Simulation summary

formula, space group, case, method, remark, result
a-Si3N4 surface bearing 4.3 NH2 groups and 4.3 NH groups per nm², -, "Mo(CO)6 adsorbed on a full inhibitor layer of acetylacetone (enol) (bound by Hacac + NH2* → C5H7O2* + NH3; 3.4 per nm²), less one molecule per cell,, 1.16 nm² cell, gas at 10 Pa", transition-state theory on ωB97M-V//r2SCAN+rVV10, not checked against measurements; one patch of a glass that a learned potential made; the slab has a lower form; with estimated vibrations, "lg θeq for molecular adsorption at 250 °C, with no reactions considered -6.4"
S at the Σ3 (112)[1-10] symmetric tilt grain boundary in fcc Ir, -, "substituting for Ir, 1.38 solute atoms per nm²", r2SCAN, -, shortest S–Ir interatomic distance 2.31 Å; Bader charge on the sulfur solute -0.20 e; solute-induced expansion normal to the boundary (relative to the clean boundary) 0.03 Å
the gas-phase reaction Zn(NMe2)(OH) → Zn(NMe2) + OH, -, -, PBE0-D3(BJ), not checked against measurements, "bond dissociation enthalpy (BDE) at 298 K 401.4 kJ/mol; reaction entropy ΔSr (298 K, 1 bar) 146 J/(mol K)"
MoO2(NH)Br2 on Mo/N-terminated β-Mo2N(001), -, -, r2SCAN+rVV10//rev-vdW-DF2, "the same calculation in rev-vdW-DF2 missed its lab check; some starts fell apart, so it may be short-lived", "ΔEf (vs. Mo(s), HBr(g), NH3(g), H2O(g), H2(g)) -5.98 eV"
cyclo[CCCHCHCHCH]* -> cyclo[CCCCHCHCH]* + H* on Al-terminated RuAl(100), -, -, rev-vdW-DF2, this method missed its lab check, forward activation barrier from the adsorbed reactant 1.61 eV
"O-deficient, Ca-doped monoclinic Hf0.5Zr0.5O2 (P21/c), 3.12% of cation sites holding Ca and 1.56% of O sites empty for charge neutrality", -, "stress-free, one quasi-random Zr16Hf15CaO63 cell", PBEsol, not checked against measurements, mean high-frequency relative permittivity 5.06
amorphous In-Zn oxide (In:Zn = 1:2), -, "In atom (with a share of the trapped electrons; neighbours O at 2.10, 2.15, 2.25 and 2.30 Å; nearest metal In at 2.84 Å; 1.83 Å from the defect) at an O vacancy (charge 0; the missing O was bonded to 4 In; nearest metals In at 1.7 Å, In at 1.8 Å, In at 2.5 Å, Zn at 2.9 Å and In at 2.9 Å)", r2SCAN ΔSCF, not checked against measurements; a learned potential made the glass; includes a lasting rearrangement of the glass, In 3d core-level shift (CLS) from the mean In binding energy in the pristine film 0.19 eV
"indium zinc oxide (amorphous, 1 In per 1 Zn)", -, "O atom (bonded to 2 In and 2 Zn at 1.95 to 2.22 Å), defect-free, quenched sample 1", r2SCAN with semicore states, such values missed their lab check; a learned potential made the glass, C_Q(¹⁷O) 2.82 MHz
amorphous SiO2 with 4.1 OH per nm², -, "reaction O-H* + Mo(cht)(CO)3 → O-Mo(CO)3(cht·H)* (Mo(cht)(CO)3 = tricarbonyl(cycloheptatriene)molybdenum) at a full inhibitor layer of trimethoxy(propyl)silane (bound by Si(nPr)(OMe)3 + H* → SiC5H13O2* + CH4O; 2.8 per nm²), less one molecule per cell,, 1.45 nm² cell", r2SCAN+rVV10, not checked against measurements; one patch of a glass that a learned potential made; the slab has a lower form, ΔE_rxn (separated reactants → adsorbed products) -0.42 eV
bond scission of adsorbed CH3C(O)CHCCHC that gives CH2C(O)CHCCHC* and H* on ruthenium (0001), -, -, harmonic transition-state theory on r2SCAN+rVV10//rev-vdW-DF2, the same calculation in rev-vdW-DF2 missed its lab check on barriers, "decadic logarithm of the forward rate coefficient in s⁻¹ at 200 °C 9.5; decadic logarithm of the forward rate coefficient in s⁻¹ at 300 °C 10.0; decadic logarithm of the forward rate coefficient in s⁻¹ at 400 °C 10.3; lg(k_rev/s⁻¹) at 300 °C, site-normalised, unit coverages 6.1"
wurtzite zinc(II) oxide, -, "Re_Zn, with the pure elements as reservoirs", rev-vdW-DF2 with HSE06 band edges, an unsure finite-size correction; not checked against measurements, midgap formation energy 1.64 eV; most stable charge state with the Fermi level at midgap 3 e
h-BN, P63/mmc, interstitial P, HSE06, a lower state may be missing; this method missed its lab check on levels, "zero-phonon line for hole capture in charge state -1 2.79 eV; Franck–Condon shift for hole capture at charge -1 0.70 eV; mean energy of the phonons coupled to hole capture by a centre of charge -1 101 meV; S (Huang–Rhys, lower bound) for h⁺ capture at q = -1 7.0; classical energy barrier for hole capture by multiphonon emission at charge -1 1.55 eV; PL peak position for radiative hole capture by the -1 charge state 2.09 eV"
platinum, Fm-3m, "freestanding 2.26-nm-thick (111)-oriented thin film, 10 atomic layers", RPBE on rescaled PBEsol geometries, this method missed its lab check on elements' work functions, WF 5.54 eV
reduced-density amorphous InGaZnO4 (ρ = 5.53 g cm⁻³), -, "Zn atom (with a share of the trapped electrons; neighbours O at 1.98, 2.05 and 2.07 Å; nearest metal In at 2.57 Å; 2.03 Å from the defect) at an O vacancy (charge 0; the missing O was bonded to 3 In and 1 Zn; nearest metals In at 1.7 Å, Zn at 2.0 Å, In at 2.5 Å, In at 2.9 Å and In at 2.9 Å)", r2SCAN, a learned potential made the glass, "change in atomic-sphere s occupancy Δns (same atom, with the defect minus without) 0.08"
nickel monosilicide, Pnma, P_i, RPBE + defect scattering theory, not checked against measurements; a host atom left its site as it relaxed, direction-averaged residual resistivity per atomic percent in the dilute limit 31.1 μΩ cm per at.%
rutile titania, P4_2/mnm, "Al_Ti, charge +1, spin 1, about Cs symmetry", r2SCAN on HSE06 geometries, -, total spin population on the Al atoms -0.01 electrons; total spin population on the O atoms 2.13 electrons; total spin population on the Ti atoms -0.12 electrons
"indium gallium oxide (amorphous, 1 In per 2 Ga)", -, "Ga atom (bonded to 4 O; 2.71 Å from the defect) at interstitial H (charge +1; as a hydroxyl; nearest metals Ga at 2.4 Å, Ga at 2.4 Å, Ga at 2.7 Å, Ga at 2.8 Å and Ga at 3.0 Å)", r2SCAN, "not checked against measurements; a learned potential made the glass; includes a lasting rearrangement of the glass; without the cell's charged background, about 0.2 eV higher per unit of positive charge; with the core hole its sign may differ", initial-state Ga 1s core-level shift (CLS) from the mean Ga binding energy in the defect-free film 0.28 eV; initial-state Ga 1s core-level shift (CLS) from the same atom's binding energy in the pristine structure 0.02 eV
the aqueous equilibrium [WO3(O2)]²⁻ + H2O2 ⇌ [WO(O2)2(OH)2]²⁻, -, "ligand, in any protonation state: peroxide", ωB97M-V/SMD//B3LYP-D4 with no outer waters, "not checked against measurements, and ωB97M-V/SMD's mean absolute error on binding constants is 8.1 log units", log10 equilibrium constant (25 °C) 2.9; ΔrG⦵(25 °C) -16.8 kJ/mol
polar orthorhombic (Pca21) Hf0.5Zr0.5O2 with Lu on 3.12% of the cation sites and Ta on 3.12% of the cation sites, -, "stress-free, one quasi-random Hf15Zr15LuTaO64 cell, uniform polarization reversal with oxygen crossing the cation planes, through Pbcm", r2SCAN+rVV10, this method missed its lab check; real films switch at far lower fields, "intrinsic coercive field from max. dE/dP along the path, forward switching 16.0 MV/cm; backward intrinsic coercive field (maximum-slope estimate from the switching path) 16.1 MV/cm"
the gas-phase dissociation CoEt(CO)3⁻ (rearranged) → CoEt(CO)2⁻ (rearranged) + CO, -, -, ωB97M-V//ωB97X-D3(BJ), not checked against measurements; the double hybrid and the other functionals disagree; spin-contaminated, dissociation energy D_0 1.25 eV
non-crystalline In–Ga–Zn oxide with [In]:[Ga]:[Zn] = 5:1:3, -, "O atom (neighbours Zn at 2.02 Å (which has 4 O), Zn at 2.04 Å (4 O), In at 2.18 Å (5 O), In at 2.21 Å (6 O)), defect-free, quenched sample 3, 1 eV broadening, energy scale calibrated to ZnO's measured peak", r2SCAN with half a core hole, not checked against measurements; a learned potential made the glass, absolute height of the 1st of 4 peaks in the oxygen K-edge absorption spectrum 0.90 Mb; maximum cross-section σ_max of O K-edge absorption peak 2 of 4 0.92 Mb; peak absorption cross section σ_peak at the oxygen K edge (3rd peak out of 4) 0.78 Mb; maximum cross-section of the 4th of 4 peaks in the O K-edge absorption spectrum 0.58 Mb
"1L MoS2, oxygen-for-sulfur substitution, 11.5 atoms/nm²", -, "reaction S(surface) + H2O(g) → O(surface) + H2S(g), 1.40 nm² cell", RPBE//r2SCAN+rVV10, not checked against measurements, "mean energy of reaction for building up this coverage from zero 1.17 eV; coverage-averaged reaction energy, 8.6 nm⁻² → this coverage 1.40 eV"
Si at the Σ11 (113) symmetric tilt grain boundary about [1-10] in bcc Mo, -, "substituting for Mo 1.5 Å from the boundary plane, one solute atom per 0.99 nm²", r2SCAN, this method missed its lab check, segregation energy relative to a substitutional site in bulk Mo (negative = favorable segregation) -0.65 eV
"monoclinic ZrO2 of space group P21/c doped with La (12.5% of cation sites) and Si (6.25% of cation sites), compensated by vacancies on 3.12% of O sites", -, "stress-free, one quasi-random Zr26La4Si2O62 cell", LDA, not checked against measurements; the polar phase is strongly distorted, relative energy with respect to the ferroelectric Pca2_1 phase 11.4 meV per formula unit
zinc-blende cadmium(II) sulfide, F-43m, C_Cd, HSE06, -, maximum stable charge state 2 e; lowest stable charge state q 0.00 e
non-crystalline In–Ga–Zn oxide with [In]:[Ga]:[Zn] = 5:1:6, -, "In atom (neighbours O at 2.00, 2.06, 2.09 and 2.13 Å; nearest metal Zn at 3.06 Å; 2.46 Å from the defect) at an O vacancy (charge +1; the missing O was bonded to 3 In and 1 Zn; nearest metals Zn at 1.8 Å, In at 2.3 Å, In at 2.5 Å, In at 2.8 Å and In at 2.9 Å)", HSE06 on r2SCAN geometries, a learned potential made the glass; it may ionize in a larger cell; this form is never the stable one in HSE06, site-projected s spin magnetisation (PAW sphere) 0.004 electrons; p-orbital spin population in the atom's PAW sphere 0.003 electrons; d-orbital spin population in the atom's PAW sphere 0.002 electrons
α-aluminium oxide, R-3c, F_i, DD-RSH-CAM, -, F–Al nearest-neighbour bond length for charge +3 1.77 Å; F–Al nearest-neighbour bond length for charge +2 1.77 Å; F–Al nearest-neighbour bond length for charge +1 1.79 Å; F–Al nearest-neighbour bond length for charge -1 1.79 Å
wurtzite beryllia, P6_3mc, "C_Be, charge -4, C relaxed off the site, like an interstitial beside a vacancy, no free-carrier scattering, 1e20 defects/cm³, averaged over directions", PBEsol (partly with r2SCAN force constants) + T-matrix and Boltzmann transport, the same calculation in r2SCAN missed its lab check on dopants that give free carriers; the defect's scattering is probably a little low, kL (T = 200 K) 124 W/mK; kL (T = 400 K) 83.4 W/mK; kL (T = 600 K) 66.9 W/mK
Cu2O(100) with 5.6 bridging OH per nm² (a model of copper's native oxide), -, "(1,3-cyclohexadiene)(p-cymene)ruthenium adsorbed, 1.43 nm² cell", rev-vdW-DF2//r2SCAN+rVV10, not checked against measurements; crowded by its periodic images, "molecular adsorption energy, E(surface + molecule) − E(surface) − E(molecule) -1.01 eV"
non-crystalline In–Ga–Zn oxide with [In]:[Ga]:[Zn] = 2:1:3, -, "O atom (bonded to 1 Ga and 3 Zn at 1.97 to 2.06 Å), defect-free, quenched sample 2", r2SCAN, such values missed their lab check; a learned potential made the glass, C_Q(¹⁷O) 3.56 MHz; EFG asymmetry parameter η 0.26
gas-phase dissociative ionization e⁻ + Me2O → CH2OMe⁺ + H + 2 e⁻, -, parent molecule: dimethyl ether, CCSD(T)//ωB97X-D3(BJ), -, thermochemical onset at 0 K 11.02 eV
hafnium disilicide, Cmcm, stoichiometric crystal, PBEsol + transition-state theory with r2SCAN vibrations, the same calculation in r2SCAN missed its lab check on diffusion in compounds; a lower path may exist, "activation energy for net-transport (non-tracer) diffusion of Hf along the c axis at 300 °C 4.09 eV; log10 D_Hf (cm²/s) at 100 °C, ∥ c, net transport, not tracer -56.1; log10 D_Hf (cm²/s) at 300 °C, ∥ c, net transport, not tracer -36.8; log10 D_Hf (cm²/s) at 400 °C, ∥ c, net transport, not tracer -31.5"